Calculated properties

* substitutionally Br-doped w-CdSe (P6_3mc), Br on 6.25% of the Se sites, 1.1×10²¹ cm⁻³, ordered neutral dopants, r2SCAN+rVV10 lattice parameters of the pristine host, spin-orbit coupling neglected: HSE06 on r2SCAN geometries (remark: this method missed its lab check) theoretical shift in band-gap energy when the undoped host is given as many electrons, balanced by a uniform positive background charge -0.128 eV, optical gap widening in a charged cell of the undoped host with as many extra electrons and a uniform positive background 1.534 eV, electron optical effective mass (undoped host, same electron concentration, jellium background) 0.433 m0, bare plasma frequency ωp of the dopant-free host with equally many electrons in jellium 1.87 eV
* InAlP2 (P-4m2) with Te on 3.12% of the P sites (6.8×10²⁰ cm⁻³), ordered alloy, periodic array of neutral dopants, at the undoped r2SCAN lattice, no spin-orbit coupling: HSE06 on r2SCAN geometries (remark: this method missed its lab check) theoretical shift in band-gap energy when the undoped host is given as many electrons, balanced by a uniform positive background charge -0.042 eV
* ZnSe (space group F-43m) doped with Al to 1.4×10²¹ cm⁻³ (6.25% substitution of Zn), neutral dopants arranged periodically, fixed undoped r2SCAN cell, without spin-orbit interaction: TASK on r2SCAN geometries (remark: the same calculation in HSE06 missed its lab check) theoretical shift in band-gap energy when the undoped host is given as many electrons, balanced by a uniform positive background charge -0.075 eV
* BN in the cubic F-43m structure with 3.12% of the B atoms replaced by Sn (2.7×10²¹ cm⁻³), neutral dopants arranged periodically, fixed undoped r2SCAN cell, without spin-orbit interaction: DFT-r2SCAN (remark: the same calculation in HSE06 missed its lab check) theoretical shift in band-gap energy when the undoped host is given as many electrons, balanced by a uniform positive background charge -0.023 eV, electron optical effective mass (undoped host, same electron concentration, jellium background) 0.441 m0, bare plasma frequency ωp of the dopant-free host with equally many electrons in jellium 2.88 eV
* Na-doped ZnTe (F-43m, 2.8×10²⁰ cm⁻³, 1.56% of Zn sites substituted), ordered neutral dopants, r2SCAN+rVV10 lattice parameters of the pristine host, spin-orbit coupling neglected: DFT-r2SCAN (remark: the same calculation in HSE06 missed its lab check) theoretical energy gap change of the dopant-free host with an equal number of holes in a homogeneous neutralizing background 0.005 eV, increase in the absorption threshold energy on adding the same number of holes to the undoped host in jellium 0.203 eV, m*_opt (undoped host + jellium, same hole concentration) 0.510 m0, bare plasma frequency ωp of the pristine host at equal hole density in a uniform neutralising background 0.867 eV
* InN (P63mc) with Sn on 2.78% of the In sites (8.9×10²⁰ cm⁻³), periodic array of neutral dopants, at the undoped r2SCAN lattice, no spin-orbit coupling: HSE06 on r2SCAN geometries (remark: this method missed its lab check) theoretical shift in band-gap energy when the undoped host is given as many electrons, balanced by a uniform positive background charge -0.088 eV, optical gap widening in a charged cell of the undoped host with as many extra electrons and a uniform positive background 1.678 eV, electron optical effective mass (undoped host, same electron concentration, jellium background) 0.381 m0, bare plasma frequency ωp of the dopant-free host with equally many electrons in jellium 1.80 eV
* GaAlAs2 (P-4m2) doped with silicon to 3.4×10²⁰ cm⁻³ (3.12% of the aluminum sites), ordered alloy, periodically repeated neutral dopants, lattice constants fixed at the undoped r2SCAN values, no SOC: DFT-r2SCAN (remark: the same calculation in HSE06 missed its lab check) theoretical shift in band-gap energy when the undoped host is given as many electrons, balanced by a uniform positive background charge -0.002 eV
* Sb-doped CdTe (F-43m, 4.5×10²⁰ cm⁻³, 3.12% of Te sites substituted), ordered neutral dopants, r2SCAN+rVV10 lattice parameters of the pristine host, spin-orbit coupling neglected: DFT-r2SCAN (remark: the same calculation in HSE06 missed its lab check) theoretical energy gap change of the dopant-free host with an equal number of holes in a homogeneous neutralizing background 0.014 eV, increase in the absorption threshold energy on adding the same number of holes to the undoped host in jellium 0.261 eV, m*_opt (undoped host + jellium, same hole concentration) 0.617 m0, bare plasma frequency ωp of the pristine host at equal hole density in a uniform neutralising background 1.00 eV
* Cd-doped GaP (F-43m, 7.7×10²⁰ cm⁻³, 3.12% of Ga sites substituted), neutral dopants arranged periodically, fixed undoped r2SCAN cell, without spin-orbit interaction: DFT-r2SCAN (remark: the same calculation in HSE06 missed its lab check) theoretical energy gap change of the dopant-free host with an equal number of holes in a homogeneous neutralizing background 0.024 eV, m*_opt (undoped host + jellium, same hole concentration) 0.458 m0, bare plasma frequency ωp of the pristine host at equal hole density in a uniform neutralising background 1.52 eV
* Ge-doped GaSb (F-43m, 5.5×10²⁰ cm⁻³, 3.12% of Ga sites substituted), ordered neutral dopants, r2SCAN+rVV10 lattice parameters of the pristine host, spin-orbit coupling neglected: LAK on r2SCAN geometries (remark: the same calculation in HSE06 missed its lab check) theoretical shift in band-gap energy when the undoped host is given as many electrons, balanced by a uniform positive background charge -0.005 eV
* Zn2SnO4 (P4122) with In on 6.25% of the Zn sites (1.5×10²¹ cm⁻³), periodic array of neutral dopants, site beside 6 O, at the undoped r2SCAN lattice, site symmetry 2, no spin-orbit coupling: LAK on r2SCAN geometries (remark: the same calculation in HSE06 missed its lab check; another form is close in energy, and other methods may prefer it) theoretical shift in band-gap energy when the undoped host is given as many electrons, balanced by a uniform positive background charge -0.008 eV, optical gap widening in a charged cell of the undoped host with as many extra electrons and a uniform positive background 1.353 eV, electron optical effective mass (undoped host, same electron concentration, jellium background) 0.465 m0, bare plasma frequency ωp of the dopant-free host with equally many electrons in jellium 2.14 eV
* AlSb (space group F-43m) doped with Si to 1.1×10²¹ cm⁻³ (6.25% substitution of Sb), ordered neutral dopants, r2SCAN+rVV10 lattice parameters of the pristine host, spin-orbit coupling neglected: HSE06 on r2SCAN geometries (remark: this method missed its lab check) theoretical energy gap change of the dopant-free host with an equal number of holes in a homogeneous neutralizing background 0.010 eV, m*_opt (undoped host + jellium, same hole concentration) 0.437 m0, bare plasma frequency ωp of the pristine host at equal hole density in a uniform neutralising background 1.84 eV
* MgZnO2 (Pmc21) with F replacing 3.12% of the O atoms, i.e. 1.3×10²¹ F atoms per cm³, ordered alloy, periodic array of neutral dopants, site beside 2 Mg and 2 Zn, at the undoped r2SCAN lattice, site symmetry m, no spin-orbit coupling: TASK on r2SCAN geometries (remark: the same calculation in HSE06 missed its lab check; another form is close in energy, and other methods may prefer it) theoretical shift in band-gap energy when the undoped host is given as many electrons, balanced by a uniform positive background charge -0.095 eV, optical gap widening in a charged cell of the undoped host with as many extra electrons and a uniform positive background 0.948 eV, electron optical effective mass (undoped host, same electron concentration, jellium background) 0.512 m0, bare plasma frequency ωp of the dopant-free host with equally many electrons in jellium 1.89 eV
* InN (P63mc) with Si on 2.78% of the In sites (8.9×10²⁰ cm⁻³), periodic array of neutral dopants, at the undoped r2SCAN lattice, no spin-orbit coupling: TASK on r2SCAN geometries (remark: the same calculation in HSE06 missed its lab check) theoretical shift in band-gap energy when the undoped host is given as many electrons, balanced by a uniform positive background charge -0.047 eV, optical gap widening in a charged cell of the undoped host with as many extra electrons and a uniform positive background 1.662 eV, electron optical effective mass (undoped host, same electron concentration, jellium background) 0.391 m0, bare plasma frequency ωp of the dopant-free host with equally many electrons in jellium 1.77 eV
* Be-doped AlSb (F-43m, 5.4×10²⁰ cm⁻³, 3.12% of Al sites substituted), ordered neutral dopants, r2SCAN+rVV10 lattice parameters of the pristine host, spin-orbit coupling neglected: DFT-r2SCAN (remark: the same calculation in HSE06 missed its lab check) theoretical energy gap change of the dopant-free host with an equal number of holes in a homogeneous neutralizing background 0.017 eV, m*_opt (undoped host + jellium, same hole concentration) 0.419 m0, bare plasma frequency ωp of the pristine host at equal hole density in a uniform neutralising background 1.33 eV
* GaSb (F-43m) with S on 1.56% of the Sb sites (2.7×10²⁰ cm⁻³), periodic array of neutral dopants, at the undoped r2SCAN+rVV10 lattice, no spin-orbit coupling: LAK on r2SCAN geometries (remark: the same calculation in HSE06 missed its lab check) theoretical shift in band-gap energy when the undoped host is given as many electrons, balanced by a uniform positive background charge -0.003 eV